Crystal & Space group & System & Method & Remark & Result \\
\hline
an isolated pair of neutral Lu and Pb atoms & - & lowest electronic state found, relative to the separate atoms & scalar-relativistic Hartree-Fock & not checked against measurements & pair potential V(r) at r = 0.45 Å 7712.7 eV; pair potential V(r) at r = 0.5 Å 5407.2 eV; pair potential V(r) at r = 0.6 Å 2759.9 eV; pair potential V(r) at r = 0.7 Å 1527.6 eV; pair potential V(r) at r = 0.8 Å 886.0 eV; pair potential V(r) at r = 0.9 Å 533.8 eV \\
orthorhombic Pca2₁ ZrO2 & - & (101) film at +1% biaxial strain, lowest unconstrained path found for polarization reversal in 32 formula units & r2SCAN+rVV10 & - & volume per cation at the transition state 34.16 Å3; calculated band gap Eg (at the transition state) 4.64 eV \\
gaseous SbCl3(OMe2) & - & name: trichloro(dimethyl ether)antimony & binary-encounter-Bethe (BEB) theory on G0W0 levels//ωB97X-D3(BJ) & not checked against measurements & total ionization cross section at an incident electron energy of 12 eV 0.601 Å²; total ionization cross section at an incident electron energy of 15 eV 3.46 Å²; total ionization cross section at an incident electron energy of 20 eV 8.78 Å²; total ionization cross section at an incident electron energy of 30 eV 16.1 Å²; total ionization cross section at an incident electron energy of 50 eV 21.8 Å²; total ionization cross section at an incident electron energy of 70 eV 22.7 Å² \\
NH-terminated TiN(111) (1 ML of NH on the sites of the next N layer) & - & F atom (in F4S, which has no bond to the surface; bonded to S; one of 2 alike) of reacted SF6 (split into F4S (with no bond to the surface) and 2 × F (on Ti)), coverage 1.08 per nm² & r2SCAN on r2SCAN+rVV10 geometries & an idealized termination; other products may be lower & Bader effective charge of fluorine in the ground state -0.67 e; peak-to-peak variation of the initial-state fluorine 1s shift among like atoms 0.15 eV \\
silicon vacancy near the interface of SiO2 with the two polar faces of 4H-SiC in model 3 & - & 0.6 Å into the 4H-SiC from interface 1, the Si face, (0001), of 4H-SiC against SiO2, at a site bonded to 3 C + 1 O & HISS & one site in one model; the defect moves or rebonds away from this site; includes a wider rearrangement of the stack; the same calculation in HSE06 missed its lab check & effective U for charge state -1 -0.37 eV \\
amorphous oxide of In and Ga in the atomic ratio 3:1 & - & O atom (bonded to 3 In; 3.33 Å from the defect) at interstitial H (charge +1; as a hydroxyl; nearest metals Ga at 2.5 Å, In at 2.6 Å, In at 2.9 Å, In at 3.0 Å and In at 3.1 Å) & LAK on r2SCAN geometries & such values missed their lab check; a learned potential made the glass & ¹⁷O C_Q 3.18 MHz \\
trivalent Si center back-bonded to two Si atoms and one O atom near the Si(001)/HfSiO4 interface & - & 0.6 Å into the Si from interface 2, the lower (001) face of Si against HfSiO4, total charge 0, reaction: Si-H + H2O → Si-OH + H2 & r2SCAN+rVV10 & one path at one site in one model; not checked against measurements & energy barrier from the initial state to the transition state 1.53 eV; back-reaction barrier, Eb,rev 1.37 eV; reaction energy 0.16 eV \\
O vacancy in the vicinity of the a-InGaZnO4/a-SiO2 interface & - & 0.7 Å into the amorphous InGaZnO4 from interface 2 & HISS & one site in one model; one charge is only metastable; the glass itself may hold the carrier; the defect moves or rebonds away from this site; a lower structure may be missing; the same calculation in HSE06 missed its lab check & (+2/+1) charge transition level above the VBM of amorphous InGaZnO4 4.17 eV; (+2/0) charge transition level above the VBM of amorphous InGaZnO4 3.93 eV \\
amorphous Ga-Zn oxide (Ga:Zn = 5:1) & - & Ga atom (bonded to 4 O; 3.96 Å from the defect) at interstitial H (charge -1; as H on metal; nearest metals Zn at 1.6 Å, Ga at 1.7 Å, Ga at 3.0 Å, Ga at 3.1 Å and Ga at 3.6 Å) & LAK on r2SCAN geometries & such values missed their lab check; a learned potential made the glass; usually not the lowest form at this charge & ⁷¹Ga QCC (C_Q) -22.8 MHz \\
wurtzite AlN & P63mc & Ge on Al's site next to Zr on Al's site, in its lowest form at each charge & DD-r2SCAN & not checked against measurements & Ω_rel at q = 0 14.9 Å3; dE_f/dε for biaxial strain in the (001) plane, tension positive, q = 0 -266 meV/%; rate of change of the formation energy with uniaxial-stress tensile strain along [100], q = 0, lowest value over orientations -109 meV/%; dE_f/dε for uniaxial stress ∥ [100] (ε > 0 in tension, q = 0, max. over orientations) -87 meV/% \\
amorphous In-Ga oxide (In:Ga = 1:2) & - & O atom (bonded to 2 In and 2 Ga; 2.90 Å from the defect) at interstitial H (charge -1; as H on metal; nearest metals Ga at 1.7 Å, In at 1.9 Å, Ga at 3.1 Å, Ga at 3.2 Å and In at 3.2 Å) & LAK on r2SCAN geometries & such values missed their lab check; a learned potential made the glass; usually not the lowest form at this charge; includes a lasting rearrangement of the glass & ¹⁷O C_Q -2.75 MHz \\
rock salt AlN with B on 4.17% of the cation sites and La on 4.17% of the cation sites & - & stress-free, one quasi-random Al44B2La2N48 cell & LDA & the same calculation in r2SCAN+rVV10 missed its lab check & E − Ewz 320.0 meV per formula unit \\
slab of Pca2_1 Hf0.5Zr0.5O2(111) in contact on both sides with the (111) surface of short-circuited rhodium electrodes & - & 6 cation planes thick, ordered alloy, fcc Rh strained to fit the film, abrupt single-domain model, polarization counted from cubic fluorite, with 1/2 O removed for each outermost cation at its top interface, polarized away from the top interface & HSE06 band edges on the r2SCAN+rVV10 line-up & this method missed its lab check & conduction-band offset from the electrode Fermi level (P away from the interface) 2.21 eV; electron Schottky barrier height with polarization pointing toward the interface 2.57 eV; hole barrier height for polarization directed away from the interface 3.52 eV; hole Schottky barrier height with polarization pointing toward the interface 3.16 eV \\
anatase TiO2 & I41/amd & Zn on Ti's site, charge 0, atom: O with 1 O at 1.52 Å and 2 Ti at 1.95 to 1.99 Å, 2.6 Å from the defect & r2SCAN ΔSCF & such values missed their lab check; metastable, as the same atoms form a lower defect & O 1s binding energy shift with respect to the pristine bulk 2.48 eV; initial-state contribution to the O 1s core-level shift relative to the perfect crystal 2.20 eV; final-state contribution to the O 1s core-level shift relative to the perfect crystal 0.28 eV \\
amorphous oxide of Ga and Zn in the atomic ratio 1:5 & - & O atom (bonded to 3 Zn; 3.91 Å from the defect) at an O vacancy holding one H (charge -1; as H on metal; the missing O was bonded to 1 Ga and 2 Zn; nearest metals Ga at 1.5 Å, Zn at 1.5 Å, Zn at 1.9 Å, Zn at 3.1 Å and Zn at 3.2 Å) & HSE06 on r2SCAN geometries & such values missed their lab check; a learned potential made the glass; it may ionize in a larger cell; metals trap two of the electrons, and in HSE06 such forms are almost never as stable as charge +1 & ¹⁷O C_Q 4.96 MHz \\
monoclinic HfO2 & - & La substitutional on Hf paired with a C substitutional on O, on the O site with 3 Hf neighbours at a mean 2.08 Å, net spin 0 μB at charge +3 and 1 μB at charge +2 & HISS & it has rearranged away from the named sites & configuration-coordinate difference ΔQ between the q = +3 and q = +2 equilibrium geometries 2.68 amu^½ Å; largest atomic displacement between the +3 and +2 charge states 0.20 Å \\